Calculated properties

## Hf4NS in P-6m2
r²SCAN results
heat of formation: -1.15 eV atom⁻¹

## InScCu2O4 in P2/m
r²SCAN results
heat of formation: -1.94 eV atom⁻¹

## Pd12Zr4H in P3m1, no spin
r²SCAN results
heat of formation: -0.77 eV atom⁻¹

## SnTeO5 in P21/c
r²SCAN+rVV10 results
heat of formation: -1.35 eV atom⁻¹

## Bi2NiSm in I4/mmm
r²SCAN results
heat of formation: -0.53 eV atom⁻¹

## PrKO2 in R-3m
r²SCAN results
heat of formation: -2.81 eV atom⁻¹

## InYBaTe4 in Pnma
r²SCAN+rVV10 results
heat of formation: -1.36 eV atom⁻¹

## Li4Re4O7SF16 in Pm
r²SCAN+rVV10 results
heat of formation: -2.39 eV atom⁻¹

## Ir2Re in I4/mmm
PBE results
heat of formation: -0.17 eV atom⁻¹

## Cu4KCsSi2 in P63/mmc
r²SCAN+rVV10 results
heat of formation: -0.05 eV atom⁻¹

## Cu4Cs3Se4 in C2/m
PBE results
heat of formation: -0.62 eV atom⁻¹

## Zr5C4N in R-3m
r²SCAN results
heat of formation: -1.22 eV atom⁻¹

## Eu2SeF2 in I4/mmm
r²SCAN results
heat of formation: -3.34 eV atom⁻¹

## LiGe2N3 in C2/m
r²SCAN results
heat of formation: -0.12 eV atom⁻¹

## K2NaTlV2O6F2 in P-3m1
BEEF-vdW results
heat of formation: -2.39 eV atom⁻¹

## NaSi in C2/c
r²SCAN results
heat of formation: -0.07 eV atom⁻¹